Within r2SCAN+U, Fe3 Ni1 O12 Sr4 (Im$\bar{3}$m, No. 229) is found to have a σ$_{abs}$/V for a small spherical nanoparticle in water at λ = 400–700 nm of 18 μm²/μm³ and a σ$_{abs}$/V for a small spherical nanoparticle in water at λ = 700–1350 nm of 17 μm²/μm³.
Within r2SCAN, Al1 Hf4 P1 (I422, No. 97) is found to have a σ$_{abs}$/V for a small spherical nanoparticle in water at λ = 400–700 nm of 14 μm²/μm³ and a σ$_{abs}$/V for a small spherical nanoparticle in water at λ = 700–1350 nm of 5.2 μm²/μm³.